Calculated properties

r²SCAN gives Mn2 Na3 O6 Sb1 (space group C2/m) a largest spin moment on one atom of 4.380 μB.

r²SCAN gives W_Zn (site 2 of 3) in Mo2 O9 Zn3 (space group P21/m) (1 of 6 replaced) (remark: doubtful: two programs disagree under PBEsol) a largest spin moment on one atom of 1.586 μB.